DFT results

Formula, Space group, System, Functional, Remark, Result, experimental value
SnHfO3, "R3m, #160", -, DFT-LDA, -, mean electron effective mass 0.39 m_e, -
Ag2SiSe3, "P2_1/c, #14", -, r2SCAN meta-GGA, without LO-TO splitting, highest zone-center phonon frequency 461 cm-1, -
Mg2SiO4, "P-3m1, #164", +1.2% strain applied along the [1-100] axis, r2SCAN meta-GGA, -, mean transverse strain -0.307 %, -
CsAg2I3, "Immm, #71", -, HSE06 hybrid DFT, -, calculated band gap 2.79 eV, -
Mg2CdHgS2Se2, "Pmm2, #25", (010)-plane biaxial strain: +3%, r²SCAN+D3(BJ), -, calculated band gap 1.53 eV, -
WMoGa, "I4mm, #107", -, r2SCAN meta-GGA, -, formation energy 0.03 eV/atom, -
SrAu2Zn2, "I4/mmm, #139", -, r2SCAN meta-GGA, -, formation energy -0.56 eV/atom, -
Y2PdPtAu2Ag2, "C222, #21", -, SG4, -, volume 18.1 Å³/atom, -
Ca4AsSbO, "I4mm, #107", (100)-plane biaxial strain: +1.6%, HSE12s, -, calculated band gap 1.77 eV, -
Ga4PAs2Sb, "Pmm2, #25", -, HSE06 hybrid DFT, -, calculated band gap 1.10 eV, -
Ir2CuTa, "Fm-3m, #225", -, MS0, -, formation energy -0.37 eV/atom, -
CoGe2, Fm-3m, on the lattice of CoSi2, r2SCAN meta-GGA, -, calculated band gap 0.00 eV, "unstrained CoGe2 (phase not stated): band gap = 0 eV (metallic, no gap)"